First-principles data

Within HSE06 on r²SCAN geometries, an O atom (bonded to 1 In and 2 Ga at 1.83 to 2.15 Å) in low-density a-InGaZnO4 model with ρ = 4.75 g·cm⁻³ (undefected host, quenched structure no. 8) (remark: such values missed their lab check; a learned potential made the glass) is found to have a ¹⁷O quadrupolar coupling constant C_Q of 5.04 MHz.